Computed values

DFT (r2SCAN) gives interstitial B in Ni3Si [Pm-3m] (most stable site, B next to 6 Ni, B taken from B2H6 with release of H2) (remark: not checked against measurements) a solution energy (without zero-point energy) of 1.06 eV and a solution energy (with zero-point energy) of 0.76 eV.
RPBE ΔSCF on r2SCAN+rVV10 geometries predicts that an N atom (bonded to 2 H and N; donating an H bond to O) of intact adsorbed N2H4 on Ru(0001), with a quarter layer of O in hcp hollows (2×2) (coverage 0.99 per nm²) (remark: not checked against measurements) has a core-level N 1s binding-energy shift (relative to N bonded to 2 H and N in gaseous N2H4, after adding the adsorbate-free surface's work function) of -1.50 eV.
r2SCAN-D4//ωB97X-D3(BJ) gives the gas-phase dissociative ionization e⁻ + ZnCl(dmp) → Zn(dmp)⁺ + Cl + 2 e⁻ (dmp: 3-dimethylaminopropyl) (remark: not checked against measurements) a thermochemical threshold energy at 0 K of 10.62 eV.
RPBE gives a Si-centred dangling bond with O₂Si back-bonds near the interface of SiO₂ on Si(001), model #2 (0.9 Å into the amorphous SiO2 from interface 1, total charge 0, reaction: Si• + H2 → Si-H + H) (remark: one path at one site in one model; the same calculation in HSE06 missed its lab check) a forward barrier of 1.04 eV.
r2SCAN+rVV10 predicts that Pca2₁ Hf₀.₅Zr₀.₅O₂ with 6.25% Gd on cation sites, compensated by vacancies on 1.56% of O sites (in-plane cell vectors of the polar phase's (111) plane scaled by 0% biaxial strain, own orientation of lowest energy, one special quasi-random Hf₁₅Zr₁₅Gd₂O₆₃ cell) (remark: not checked against measurements) has an energy relative to the polar Pca21 film of 0.0 meV per formula unit.
r2SCAN+rVV10 gives a C atom (in C6H15NSi; bonded to H, N and 2 C; one of 2 alike) of reacted SiH3(NiPr2) (split into C6H15NSi (on Al and Ru) and 2 × H (on Ru)) on clean RuAl(110) surface (at a coverage of 1.00/nm²) (remark: other products may be lower) a bond length C-H of 1.10 Å, a bond length C-N of 1.50 Å, a shortest bond length C-C of 1.52 Å, a longest bond length C-C of 1.53 Å and a height above the adsorbate-free surface's top heavy atom of 3.1 Å.
LC-ωPBE-D3(BJ)/SMD//B3LYP-D4 gives the reaction of H₂O₂ with In(OH)₂(NH₂)(H₂O) in water to give In(OH)₂(ONH₂)(H₂O) and H₂O (solutes in molecular (undissociated) form, 1 M in pure water, implicit solvation only) (remark: checked against only a few measurements) a Gibbs energy of reaction at 25 °C of -73.2 kJ/mol.
RPBE on r2SCAN geometries predicts that substitutional iridium on an tungsten site in a-W₆₄B₂₀N₁₆ (arithmetic mean over sites) (remark: not checked against measurements; a learned potential made the glass) has a substitution energy (against bulk Ir and bulk W) of -0.09 eV.
DFT (r2SCAN) predicts that substitutional molybdenum on an titanium site in a-TiN (arithmetic mean over sites) (remark: a learned potential made the glass) has a Bader charge of Mo of 1.12 e, a Bader volume of Mo of 14.9 Å³, a magnetic moment of Mo of 0.0 μB and a distance from Mo to its nearest atom of 2.02 Å.
DFT (LDA) predicts that the P21/c monoclinic phase of ZrO₂ with Sr dopants at 3.12% of cation sites and charge-neutralizing O vacancies at 1.56% of sites (in-plane cell vectors of the polar phase's (001) plane scaled by +3% biaxial strain, own orientation of lowest energy, one special quasi-random Zr₃₁SrO₆₃ cell) (remark: not checked against measurements) has a mean static permittivity (at fixed strain) of 19.8, a static permittivity normal to the film (at fixed strain, with its long axis in the film's plane and its twofold axis in the film's plane) of 21.7, a mean optical permittivity of 5.20, a lowest principal static permittivity (at fixed strain) of 16.9, a middle principal static permittivity (at fixed strain) of 20.7 and a highest principal static permittivity (at fixed strain) of 21.8.
transition-state theory on ωB97M-V//r2SCAN+rVV10 gives the reaction O-H* + HfI4 → O-HfI3* + HI at a full inhibitor layer of butylphosphonic acid (bound by BuPO3H2 + OH* → PC4H10O3* + H2O; 3.4 per nm²) on amorphous SiO₂ film surface with an areal OH density of 4.1/nm² (1.45 nm² surface unit cell, gas-phase pressure of 10 Pa) (remark: not checked against measurements; an unconfirmed saddle; one patch of a glass that a learned potential made; the slab has a lower form; with estimated vibrations) a log10 of the rate constant of the reaction from the adsorbed state in s⁻¹ (250 °C) of -13.3.
BEEF-vdW on rev-vdW-DF2 geometries predicts that an ordered monolayer of the alcohol C8H18O (R-OH → RO* + H*, R = octyl, H* on a surface anion) on bare (-111)-oriented monoclinic HfO₂ surface (Γ = 2.29 molecules nm⁻², 1/cell) (remark: this kind of calculation missed its lab check; such changes were mostly too negative) has a change in work function on coating (the step in the vacuum level, with no band bending) of -0.75 eV.